Computed values

r2SCAN-D4//ωB97X-D3(BJ) run on gaseous RuCpH(CO)2, name: dicarbonyl(cyclopentadienyl)hydridoruthenium (remark: not checked against measurements) finished: first vertical ionization energy = 8.32 eV, adiabatic ionization potential = 7.85 eV
LDA on rescaled PBEsol geometries run on Mo (433) surface (Im-3m, #229), miscut from (211), without reconstruction (remark: not checked against measurements) finished: specific surface energy = 3.5 J/m2 [expt.: Mo (Im-3m): mean surface energy 2.6 J/m²]
LC-ωPBE-D3(BJ)/SMD//B3LYP-D4 run on aqueous cleavage of the Si-Si bond of SiH3-SiH3 (a cluster model of silicon) by water (helped by H3PO4), adduct-free direct pathway, 1 M etchant, 3 added explicit waters (remark: this method missed its lab check) finished: Gibbs energy of activation at 25 °C taken as the largest increase from the reactants or any preceding minimum = 153.6 kJ mol⁻¹, per-bond log10 TST rate (rate in s⁻¹) for 1 M etchant at T = 25 °C = -14.1
r2SCAN run on Cu (Fm-3m, #225), Mg-F pair (Mg on Cu's site and F on Cu's site), supercell, N_sites = 108 (remark: this method missed its lab check on indium's pairs in Cu and Ag) finished: E_bind for the most energetically favourable geometry found (positive if bound) = 0.751 eV
PBEsol run on OH-terminated α-Al2O3(0001) with 15.3 bridging OH nm⁻², band of the symmetric Si-C stretch of CH3 bonded to Si (mixed with the skeletal bend at Al bonded to six O; one mode per cell) at the reacting site after the step O-H* + SiMe3Cl → O-SiMe3* + HCl, 1.4 nm² surface cell (remark: not checked against measurements; the product may have lower forms; less sure, as it couples to atoms that were held; rough, from few k-points) finished: total in-plane IR intensity per cell (both components added) = 36 km/mol
r2SCAN+rVV10//rev-vdW-DF2 run on reaction MoCl4(g) + Si3H8(g) → MoSi2(s) + SiCl4(g) + 4 H2(g) (remark: this method missed its lab check, putting depositions too far uphill) finished: electronic contribution to the reaction energy = -4.52 eV, ΔG at 200 °C with each gas at 1 bar = -5.70 eV, ΔG at 300 °C with each gas at 1 bar = -5.92 eV, ΔG at 400 °C with each gas at 1 bar = -6.14 eV
harmonic transition-state theory on r2SCAN+rVV10//rev-vdW-DF2 run on cyclo[CCCHCHCHCH]* ⟶ cyclo[CCCCHCHCH]* + H* on Al3Ti(110) with Al termination (remark: the same calculation in rev-vdW-DF2 missed its lab check on barriers) finished: lg(k_fwd/s⁻¹) at 200 °C = -2.8, lg(k_fwd/s⁻¹) at 300 °C = 0.0, lg(k_fwd/s⁻¹) at 400 °C = 1.9, common logarithm of the rate constant of the back reaction in s⁻¹ per site, at 300 °C and unit coverages = 3.1
r2SCAN run on amorphous indium gallium zinc oxide with an atomic ratio of In:Ga:Zn = 1:1:2, O atom (bonded to 2 In and 2 Zn; 2.50 Å from the defect) at interstitial H (charge -1; as H on metal; nearest metals Zn at 1.8 Å, In at 1.9 Å, Zn at 2.9 Å, Ga at 3.0 Å and Zn at 3.2 Å) (remark: such values missed their lab check; a learned potential made the glass; usually not the lowest form at this charge) finished: ¹⁷O QCC (C_Q) = 2.92 MHz, electric field gradient asymmetry parameter = 0.85